r2SCAN+U predicts that La3Np2O10 (lanthanum neptunium oxide) (P-1) has a number of 5d electrons per lanthanum atom in filled states of 1.1, a La 5d-band center vs. VBM (occupied states) of -3.07 eV, a number of 4f electrons per lanthanum atom in filled states of 0.2, a La 4f-band center vs. VBM (occupied states) of -1.95 eV, a number of 6d electrons per neptunium atom in filled states of 1.5 and a Np 6d-band center vs. VBM (occupied states) of -3.82 eV.
r2SCAN meta-GGA gives La2AgPdO6 (lanthanum silver palladium oxide) (P-1) a number of 4d electrons per palladium atom in filled states of 7.9, a Pd 4d-band center vs. VBM (occupied states) of -3.88 eV, a number of 2p electrons per oxygen atom in filled states of 4.8 and an O 2p-band center vs. VBM (occupied states) of -2.74 eV.
r2SCAN+rVV10 predicts that GeBi2Po4 (R-3m) has a number of 4s electrons per germanium atom in filled states of 1.9, a Ge 4s-band center vs. VBM (occupied states) of -7.46 eV, a number of 4p electrons per germanium atom in filled states of 2.2, a Ge 4p-band center vs. VBM (occupied states) of -3.20 eV, a number of 6s electrons per bismuth atom in filled states of 2.0 and a Bi 6s-band center vs. VBM (occupied states) of -10.97 eV.
r2SCAN+rVV10 predicts that FrSb (P212121) has a number of 5s electrons per antimony atom in filled states of 1.8, a Sb 5s-band center vs. VBM (occupied states) of -8.69 eV, a number of 5p electrons per antimony atom in filled states of 3.8 and a Sb 5p-band center vs. VBM (occupied states) of -1.79 eV.
r2SCAN+rVV10 predicts that C2H8I3N (Pccn) has a number of 2p electrons per carbon atom in filled states of 3.1, a C 2p-band center vs. VBM (occupied states) of -5.49 eV, a number of 1s electrons per hydrogen atom in filled states of 0.6, a H 1s-band center vs. VBM (occupied states) of -5.56 eV, a number of 2p electrons per nitrogen atom in filled states of 3.1 and a N 2p-band center vs. VBM (occupied states) of -7.81 eV.
r2SCAN meta-GGA gives Mn2GaGe (I4mm) a number of 4s electrons per germanium atom in filled states of 1.5, an occupied Ge 4s band center relative to the Fermi level of -8.77 eV, a number of 4p electrons per germanium atom in filled states of 2.9 and an occupied Ge 4p band center relative to the Fermi level of -3.79 eV.
r2SCAN meta-GGA gives intermetallic MgZrZn (I4mm) a number of 4d electrons per zirconium atom in filled states of 3.6, an occupied Zr 4d band center relative to the Fermi level of -1.42 eV, a number of 3d electrons per zinc atom in filled states of 10 and an occupied Zn 3d band center relative to the Fermi level of -7.35 eV.
r2SCAN meta-GGA predicts that Nb9Ni4Ge (niobium nickel germanide) (I4/mcm) has a number of 4p electrons per germanium atom in filled states of 2.9 and an occupied Ge 4p band center relative to the Fermi level of -3.91 eV.